First-principles data

formula	system	method	remark	result
ferroelectric orthorhombic hafnium(IV) oxide	complex formed by a scandium atom occupying a hafnium lattice site and a silicon atom occupying a hafnium lattice site, charge -2, spin 1/2, about C1 symmetry, nucleus: Sc with 7 O at 2.13 to 2.35 Å, part of the defect, 3.25 Å from the atom with the most spin	HSE06	not checked against measurements; the electron may be partly the host's own	⁴⁵Sc quadrupolar coupling constant CQ -9.70 MHz; η 0.52
Mn_6 supported on CH3-passivated Si(111), every top-layer Si atom capped by a single CH3	putative global minimum, unreacted with the surface	HSE06+D3(BJ)//r²SCAN+rVV10	the same calculation in r2SCAN+rVV10 missed its lab check; may include a change of the surface itself; another search's cluster is lower in this method; rests on an intact structure that is metastable against reacting with the surface; its magnetic state differs between methods	binding energy per atom relative to free atoms (positive = bound) 0.97 eV